First-principles data

crystal & space group & case & theory & result & lab value \\
\hline
BaCuInS₃ & Pna2₁ & - & HSE06 & calculated smallest valence-to-conduction band separation at the same k-point 2.04 eV; calculated SOC-corrected band gap 2.03 eV & - \\
Cu3MnS4 & P-43m & - & r2SCAN & calculated band gap 0.32 eV & - \\
SrSO₄ (strontium sulphate) & I4₁/amd & (310) surface & r2SCAN & surface energy per unit area 0.44 J/m^2 & - \\
AgBiS₂ (silver bismuth sulphide) & P3₁21 & - & r2SCAN+rVV10 & density ρ 6.99 g/cm^3; decomposition energy (negative if stable) -5 meV atom⁻¹; crystal binding energy relative to isolated atoms 3.30 eV atom⁻¹ & AgBiS2 (phase not stated): density = 7.02 g/cm³ (300 K, X-ray density) \\
Bi₈Ge₆O₂₃(O₂) & P1 & - & HSE06 & calculated band gap 4.61 eV & - \\
Hf₄Te₉ & R3̄m & - & r2SCAN+rVV10 & calculated band gap 0.00 eV & - \\
filled skutterudite LaRu4As12 & Im-3 & - & r2SCAN & cell volume per atom 18.4 Å³ per atom & - \\
Y4RhSe3 & Cmmm & - & r2SCAN & shear modulus G 38 GPa; Young's modulus of elasticity 96 GPa & - \\
Y₅Sn₃(101̄2) slab & P6₃/mcm & - & r2SCAN & vacuum work function 3.64 eV & - \\
Rb₈OsMo₇Sb₈O₄₈ & Cm & - & HSEsol & density ρ 5.11 g/cm^3 & - \\
Sc₄Zr₂Nb₄GeC₈ & R3̄m & - & r2SCAN & formation enthalpy -0.79 eV atom⁻¹ & - \\
PbZr31O64 & P-42m & - & G0W0 from r2SCAN, before the exciton & calculated fundamental gap from G0W0 without electron–hole interaction 4.50 eV & - \\